Calculated properties

Crystal; Space group; Functional; Remark; Formation energy [eV/atom]
MnKCsH6; F-43m, #216; PBE; doubtful: it includes the strain energy of another functional's geometry; -0.2